| formula | case | theory | remark | C_Q (e²qQ/h) of ⁷¹Ga [MHz] | EFG asymmetry parameter η |
|---|---|---|---|---|---|
| a-InGaZnO4 (low density, 4.75 g/cc) | Ga atom (bonded to 3 O; to 4 O without the defect; 1.74 Å from the defect) at an O vacancy (charge 0; the missing O was bonded to 2 In and 1 Ga; nearest metals In at 1.7 Å, Ga at 1.7 Å, In at 1.8 Å, Zn at 3.4 Å and In at 3.8 Å) | r2SCAN | such values missed their lab check; a learned potential made the glass | 21.4 | 0.12 |